Computed values

Compound & Case & Functional & Remark & Result \\
\hline
α-cristobalite SiO2(101) with 4.9 single silanols per nm² & C atom (in C7H9Mn; bonded to 3 H and C) of the adsorbed product of the step O-H* + Mn(EtCp)2 → O-Mn(EtCp)* + EtCpH, coverage 0.61 per nm² & PBEsol ΔSCF on r2SCAN+rVV10 geometries & not checked against measurements; the free molecule's spin state is unsure; the product may have lower forms & C 1s core-level shift with respect to C bound to 4 H atoms in gaseous CH4 -1.03 eV \\
clean β-Si3N4(10-10) surface & C atom (in C6H6N; bonded to H and 2 C, and to Si of the surface) of reacted aniline (split into C6H6N (on Si) and H (on N)), coverage 0.76 × 10¹⁴ cm⁻² & HSE06 ΔSCF on r2SCAN+rVV10 geometries & not checked against measurements; other products may be lower; less sure, as electrons probably drifted into a level that the hole pulls down & core-level C 1s binding-energy shift (relative to C bonded to H and 2 C in gaseous aniline, C-C 1.39 to 1.40 Å) 1.69 eV \\
adsorbate-free Mo(110) & C atom (bonded to 3 H and C; one of 2 alike) of intact adsorbed HNEt2, coverage 0.89 × 10¹⁴ cm⁻² & r2SCAN ΔSCF on r2SCAN+rVV10 geometries & not checked against measurements & core-level C 1s binding-energy shift (relative to C bonded to 3 H and C in gaseous HNEt2, after adding the adsorbate-free surface's work function) -0.85 eV; initial-state part of the C 1s shift (relative to C bonded to 3 H and C in gaseous HNEt2, after adding the adsorbate-free surface's work function) 1.50 eV; final-state (screening) part of the C 1s shift (relative to C bonded to 3 H and C in gaseous HNEt2, after adding the adsorbate-free surface's work function) -2.35 eV \\
fluorinated monoclinic HfO2(-111) with a surface F density of 18.3 × 10¹⁴ cm⁻² & C atom (bonded to 3 H and N; C-N 1.49 Å) of intact adsorbed Ta(NMe2)5, coverage 0.76 × 10¹⁴ cm⁻² & PBEsol ΔSCF on r2SCAN+rVV10 geometries & not checked against measurements; the surface is metastable, as it has a lower form; a bond of the surface opens & C 1s core-level shift vs. C bonded to 3 H and N in gas-phase Ta(NMe2)5 1.34 eV \\